First-principles data

| crystal | space group | case | method | remark | result | observed |
|---|---|---|---|---|---|---|
| CdSnO3 | C2/m | - | LAK | doubtful | hole eff. mass (directional harmonic avg.) 1.631 m0 | - |
| hexagonal GaBP₂ | P6̄m2, #187 | - | rVV10 | doubtful: the gap is so narrow that the bands may be inverted | hole eff. mass (directional harmonic avg.) 0.672 m0 | - |
| ScTaO4 | P-4m2 | - | r2SCAN+D3(BJ) | - | hole eff. mass (directional harmonic avg.) 1.240 m0 | - |
| cubic perovskite CaHfO₃ | Pm3̄m, #221 | - | GGA-PBE | doubtful | hole eff. mass (directional harmonic avg.) 1.307 m0 | - |
| orthorhombic ordered Na₁.₅Li₀.₅ZnS₂ | Imm2, #44 | - | r2SCAN meta-GGA | doubtful | hole eff. mass (directional harmonic avg.) 1.179 m0 | - |
| rhombohedral ordered LiTa₀.₅Nb₀.₅S₃ | R3, #146 | biaxial ε∥ = +2%, (0001) plane | r2SCAN meta-GGA | - | hole eff. mass (directional harmonic avg.) 0.828 m0 | - |
| tetragonal YSc₃In₃N₇ | I4mm, #107 | strained +1.8% in shear between [110] and [001] | GGA-PBE | doubtful: the gap is so narrow that the bands may be inverted | hole eff. mass (directional harmonic avg.) 0.367 m0 | - |
| monoclinic Sr₂HfSnO₆ | C2/m, #12 | at 4 GPa | mBJ | doubtful | hole eff. mass (directional harmonic avg.) 2.342 m0 | - |
| tetragonal LaBiAl₂O₆ | I4̄2m, #121 | - | GGA-PBEsol | - | hole eff. mass (directional harmonic avg.) 1.211 m0 | - |
| rhombohedral NaInO₂ | R3̄m, #166 | biaxial ε∥ = +0.8%, (0001) plane | GGA-PBE | doubtful | hole eff. mass (directional harmonic avg.) 1.706 m0 | - |
| trigonal LaY₂N₃ | P3̄m1, #164 | - | MS2 | - | hole eff. mass (directional harmonic avg.) 0.448 m0 | - |
| trigonal YInGa₂O₆ | P3̄m1, #164 | biaxial ε∥ = -3%, (0001) plane | DFT-LDA | - | hole eff. mass (directional harmonic avg.) 1.897 m0 | - |
| rhombohedral NaCrSe₂ | R3̄m, #166 | - | r2SCAN meta-GGA | - | hole eff. mass (directional harmonic avg.) 0.693 m0; largest atomic spin magnetic moment 3.138 Bohr magnetons | ordered moment 2.3 μB (for Cr, neutron diffraction) |
| rhombohedral Li₈PbO₆ | R3̄, #148 | ε = +1.6% along [0001], all other strain components zero | r2SCAN meta-GGA | doubtful | hole eff. mass (directional harmonic avg.) 1.589 m0 | - |
| orthorhombic Sn₂AsF | Pmn2₁, #31 | - | rev-vdW-DF2 | doubtful | hole eff. mass (directional harmonic avg.) 0.509 m0 | - |
| SnSi2C3 | Imm2 | - | r2SCAN meta-GGA | - | hole eff. mass (directional harmonic avg.) 0.571 m0 | - |